Calculated properties

Calculations on PbNiF6 (R-3) with Boltzmann equation in r2SCAN (remark: without scattering by spins) yield a max/min LTC anisotropy at room temperature (DFT-r2SCAN + BTE) of 1.46, a lattice contribution to the thermal conductivity along the least conducting axis at room temperature, calculated by solving the BTE with the r²SCAN functional of 4.62 W/m·K and an average lattice thermal conductivity at room temperature (r2SCAN) of 5.32 W/m·K. Calculations on W3Si4 (I4/mmm) with r2SCAN, harmonic yield a r2SCAN frequency of the lowest optical mode at Γ (negative values denote imaginary frequencies) of 131 1/cm, a maximum Γ-point phonon frequency ω_max (r²SCAN, no non-analytic term correction) of 445 1/cm, a r2SCAN minimum phonon frequency ω_min over cell-doubling modes (< 0 if imaginary) of 73 1/cm, a softest unstable phonon frequency calculated with the r2SCAN functional (negative, or 0 if there is none) of 0 1/cm, a max. phonon freq. (r2SCAN) of 445 1/cm and a phonon DOS centroid (r2SCAN) of 264 1/cm. With BSE on r2SCAN, we obtain for beta-krypton difluoride a linear dichroism at the F 1s absorption edge of 4.98 Mb and a BSE core-exciton binding energy of the first F K-edge peak of 5.9 eV. With perturbation theory (r2SCAN), we obtain for SnCu2Br6 (R-3) an ε∞ used in AMSET of 6.8. With r²SCAN, we obtain for Nb3GaO9 (Pmc2_1) (element: O) an average screening-induced shift of the oxygen 1s level of 1.23 eV. Calculations on V2In2O7 (C2/m) with Boltzmann equation in r2SCAN+U yield a relative contribution of phonon coherences to the lattice thermal conductivity at room temperature (BTE, r2SCAN+U) of 11.52 % and an average phonon linewidth-to-frequency ratio at room temperature from the Boltzmann transport equation with r2SCAN+U of 3.70 %. Calculations on antiperovskite lithium oxybromide (temperature: 300) with Boltzmann equation in the hybrid HSE06 yield a mean phonon thermal conductivity at room temperature from Boltzmann transport with the HSE06 hybrid functional of 5.17 W/m·K, a smallest principal value of the HSE06 BTE lattice thermal conductivity tensor at room temperature of 5.17 W/m·K, a κL,max/κL,min at room temperature (HSE06, BTE) of 1.00, an average fractional linewidth Γ/ω at room temperature from the HSE06 phonon BTE of 4.29 % and a HSE06 BTE fraction of phonon thermal conductivity arising from intermode tunneling at room temperature of 7.60 %. Calculations on In3CuP2Se2 (P-4m2) with HSE06 yield a computed minimum vertical gap between the valence and conduction bands of 0.90 eV. Calculations on chalcopyrite SnBeP2 with HSE06+D3 yield a computed minimum vertical gap between the valence and conduction bands of 1.63 eV, a theoretical density of 4.16 g/cm³ and an E_compound − E_competing phases of 5 meV atom⁻¹. With phonons at Γ and the response to a field (r2SCAN+rVV10), we obtain for Mg4GeSi (R-3m) (temperature: 300, bands: hse06, carriers: electrons, doping: 19) an AMSET input static dielectric constant ε0 of 19.4 and an effective polar phonon energy of 38 meV. Calculations on Ca3MgSe4 (Cmmm) with r²SCAN yield a net magnetic moment μ of 0.00 Bohr magnetons per atom. With rev-vdW-DF2, we obtain for CuKSe2 (Pnma) a theoretical density of 4.56 g/cm³, an E_compound − E_competing phases of 63 meV atom⁻¹ and a DOS at the Fermi level of 0.25 per eV per atom. Calculations on HgZr3O (Pm-3m) with r2SCAN+rVV10 yield a ΔHf of -1.26 eV/atom. Calculations on Bi2ZnZr6 (P-62m) with r²SCAN yield a mean atomic volume of 22.8 Å^3/atom. Calculations on CdSmCsS3 (Cmcm) with r²SCAN yield a κL along the highest-κ direction at room temperature (r2SCAN, BTE) of 1.91 W/m·K and an increase in κL from natural abundance to isotopically pure at room temperature in r2SCAN of 1.31 %. With r2SCAN+rVV10, we obtain for Ga4SbAs3 (P-43m) a theoretical density of 5.42 g/cm³, an E_compound − E_competing phases of 29 meV atom⁻¹ and a crystal binding energy relative to isolated atoms of 3.37 eV/atom.